Within DFT (r2SCAN), an added Al atom in NbSi2 (P6222) (having taken the site of one Si, which it pushed off) is found to have an Al magnetic moment of 0 Bohr magnetons, a relaxation volume of 20.0 Å³, a nearest Al–Si separation of 2.28 Å and a nearest Al–Nb separation of 2.52 Å. The Al impurity on the (111) surface of cobalt (Co) (Fm-3m) (unreconstructed, with the B step (close-packed, with a triangular microfacet), on the vicinal (332) surface with terraces 11.3 Å wide, one Al per 7.3 Å of step, with Al in place of a step-edge Co atom) was studied in DFT-PBEsol, where its Al magnetic moment equals 0.1 Bohr magnetons.